Computed values

r2SCAN+rVV10 predicts that Cu2ZnGeTe3S in Cm has a √⟨u_a²⟩ of Cu at 298 K of 0.125 Å, a root-mean-square displacement of copper atoms along b at 298 K of 0.123 Å, a root-mean-square displacement of copper along the c axis at 298 K of 0.125 Å, a √⟨u_a²⟩ of Zn at 298 K of 0.119 Å, a root-mean-square displacement of zinc atoms along b at 298 K of 0.116 Å and a root-mean-square displacement of zinc along the c axis at 298 K of 0.120 Å. r2SCAN + SOC predicts that Co6AlSi in P4/mmm has an orbital contribution to the Al magnetic moment with spins oriented along the c axis of -0.002 Bohr magnetons, an orbital contribution to the Si magnetic moment with spins oriented along the c axis of -0.002 Bohr magnetons, an Al orbital moment for magnetization along the a axis of -0.002 Bohr magnetons and a Si orbital moment for magnetization along the a axis of -0.003 Bohr magnetons. r2SCAN+U gives a randomly mixed alloy of LaTi0.625Y0.375O3 in Pnma a spin magnetisation per atom of 0.00 Bohr magnetons per atom and a (V − V_Vegard)/V_Vegard of 0.4 %. r²SCAN predicts that La8FeSn2 in C2/m has a Θ_CW of 62 K. r²SCAN predicts that K2Al2Sb2O7 in P-3m1 (at 300 K) has a phononic part of the thermal conductivity for heat flow along the crystallographic a axis of 3.0 W/(m K), a b-axis lattice thermal conductivity of 3.0 W/(m K) and a lattice part of the thermal conductivity along c of 1.3 W/(m K). r²SCAN predicts that Mg2ZnIrO6 in R3 has an abs(m_spin) on Ir (SOC) of 1.02 Bohr magnetons. r2SCAN + SOC gives CaRhIrO6 in P-31c an orbital contribution to the Rh magnetic moment with spins oriented along [0.71 0 1] of 0.047 Bohr magnetons, an orbital contribution to the Ir magnetic moment with spins oriented along [0.71 0 1] of 0.007 Bohr magnetons, an orbital contribution to the O magnetic moment with spins oriented along [0.71 0 1] of 0.013 Bohr magnetons, an Ir orbital moment for magnetization along [120] of 0.042 Bohr magnetons and an O orbital moment for magnetization along [120] of 0.010 Bohr magnetons. r2SCAN+rVV10 predicts that InPSeS3 in P1 has an In root mean square displacement (1D RMSD) at 298 K of 0.117 Å, a P root mean square displacement (1D RMSD) at 298 K of 0.103 Å, a Se root mean square displacement (1D RMSD) at 298 K of 0.124 Å and a S root mean square displacement (1D RMSD) at 298 K of 0.125 Å. r2SCAN + SOC predicts that YMnAl5 in P4/mmm has an orbital contribution to the Mn magnetic moment with spins oriented along the c axis of 0.021 Bohr magnetons and a Mn orbital moment for magnetization along the a axis of 0.020 Bohr magnetons. r2SCAN+U gives FeNbF6 in P-1 a √⟨u_a²⟩ of F at 298 K of 0.145 Å, a root-mean-square displacement of fluorine atoms along b at 298 K of 0.144 Å and a root-mean-square displacement of fluorine along the c axis at 298 K of 0.147 Å. r2SCAN + SOC gives AgMnOS in P4/nmm a magnetic anisotropy energy density of -0.27 MJ/m³ and a MCA energy of -0.11 meV per magnetic atom. HSE06 predicts that a H–H defect pair (H_i–H_i) in rhombohedral LaAlO3 has a metastable charge-state transition level (+/2+) referenced to the VBM of 4.82 eV, a metastable charge-state transition level (+/2+) under the CBM of 0.65 eV, a metastable charge-state transition level (0/+) referenced to the VBM of 1.92 eV and a metastable charge-state transition level (0/+) under the CBM of 3.55 eV. r²SCAN gives Sr2Fe2O5 in Fmmm a maximum magnon propagation speed of 28 km/s. r²SCAN predicts that CuAuO2 in P6_3/mmc has a Θ_CW of 245 K. r2SCAN + SOC predicts that holes in LaPdAs in P63/mmc (remark: The undoped crystal's own electrons and holes change the coefficient by 10 μV/K or more up to 10²⁰ per cm³ at 300 K, up to 10²⁰ at 600 K and up to 10²⁰ at 900 K, and the second set's often at heavier doping and lower temperature too. Those values, of which some even have their sign reversed, hang on the overlap, and on giving electrons and holes the same relaxation time. r2SCAN can close a real gap. HSE06 gives these bands no gap) has a thermopower at 300 K for a doping level of 1e+19 cm⁻³ of -7 μV K⁻¹. r²SCAN gives SrCaZn in I4mm a Sr-4d N(E_F) per eV per Sr atom of 0.69, a Ca-3d N(E_F) per eV per Ca atom of 0.60 and a Zn-3d N(E_F) per eV per Zn atom of 0.005. r2SCAN+rVV10 gives C14H10Br2HgN4S2 in C2/c a zz component of the Hg electric-field-gradient tensor in its principal axis system of -26.9 ×10²¹ V/m², a η_Q(Hg) of 0.10, an absolute value of eQV_zz/h at the mercury nucleus of 251 MHz and a maximum mercury nuclear quadrupole resonance (NQR) frequency of 126 MHz. HSE06 predicts that RbCeCdSe3 in Cmcm has a calculated min. direct gap of 3.00 eV. r2SCAN + SOC gives Ti4Mn3Ru in Pmmm a Ru orbital moment for magnetization along the b axis of 0.011 Bohr magnetons. r²SCAN predicts that BaCeAu2Sn2 in P-3m1 has a ΔE_hull of 5 meV per atom. r2SCAN+rVV10 gives TlPbTmCl6 in P-31c (remark: 4f levels left out) a calculated energy gap including spin-orbit interaction of 3.68 eV and a calculated smallest direct gap including spin–orbit coupling (SOC) of 3.71 eV. HSE06 + SOC predicts that p-type transport in Ba2ZnZrS5 in Cmc2_1 has a (PF/τ)_max (600 K) of 16 ×10¹⁰ W/(m K² s) and a (PF/τ)_max (900 K) of 24 ×10¹⁰ W/(m K² s). r²SCAN gives Ti3AuZn2 in P4/mmm a zz component of the Au electric-field-gradient tensor in its principal axis system of -17.4 ×10²¹ V/m², a η_Q(Au) of 0.00, an absolute value of eQV_zz/h at the gold nucleus of 230 MHz and a maximum gold nuclear quadrupole resonance (NQR) frequency of 115 MHz. r²SCAN predicts that Fe4Pt in I4/m has a spectral width of the hyperbolic regime of 0.00 eV.